First-principles data

When the manganese cobalt iridium silicide Mn3CoIr2Si6 (C2/m, No. 12) is calculated with MACE-MPA-0 (machine-learned potential), the S-wave velocity of the polycrystalline material is 2.763 km s⁻¹ and the θD from the mean sound velocity is 411.9 K. We ran r2SCAN on ReWCr10 intermetallic (P-1, No. 2) and found that its S-wave velocity of the polycrystalline material is 3.731 km s⁻¹ and its θD from the mean sound velocity is 540.0 K. When the lithium calcium yttrium sulfide Li2CaY3S6 (C2/m, No. 12) is calculated with PET-OMat-S (machine-learned potential), the S-wave velocity of the polycrystalline material is 3.297 km s⁻¹ and the θD from the mean sound velocity is 394.1 K. When ScTiCo4Ga6 intermetallic (Amm2, No. 38) is calculated with MACE-MPA-0 (machine-learned potential), the S-wave velocity of the polycrystalline material is 2.089 km s⁻¹ and the θD from the mean sound velocity is 288.3 K. When the nickel lead germanide Ni9Pb2Ge (P-3m1, No. 164) is calculated with PBEsol, the S-wave velocity of the polycrystalline material is 2.540 km s⁻¹ and the θD from the mean sound velocity is 365.4 K. We ran PBEsol on In3Bi3Te5Se (Cm) and found that its S-wave velocity of the polycrystalline material is 1.431 km s⁻¹ and its θD from the mean sound velocity is 149.5 K. When V6CrOsRu4 (Immm) is calculated with r2SCAN, the S-wave velocity of the polycrystalline material is 3.390 km s⁻¹ and the θD from the mean sound velocity is 478.5 K. When Fe12CoNi3 intermetallic (Pm-3m, No. 221) is calculated with PBEsol, the S-wave velocity of the polycrystalline material is 3.237 km s⁻¹ and the θD from the mean sound velocity is 483.3 K. When the silver gold cadmium oxide AgAuCdO4 (P-1, No. 2) is calculated with MACE-MPA-0 (machine-learned potential), the S-wave velocity of the polycrystalline material is 2.035 km s⁻¹ and the θD from the mean sound velocity is 287.4 K. We ran PET-MAD-S 1.6 (machine-learned potential) on LiSiGeAs3 (Cc, No. 9) and found that its S-wave velocity of the polycrystalline material is 2.549 km s⁻¹ and its θD from the mean sound velocity is 299.9 K. When Ag2In2STeSe2 (C2) is calculated with r2SCAN, the S-wave velocity of the polycrystalline material is 1.599 km s⁻¹ and the θD from the mean sound velocity is 175.6 K. We ran PET-OMAD-S (machine-learned potential) on ordered Ta2.5Nb0.5Si2 (P4/m, No. 83) and found that its S-wave velocity of the polycrystalline material is 3.040 km s⁻¹ and its θD from the mean sound velocity is 404.1 K.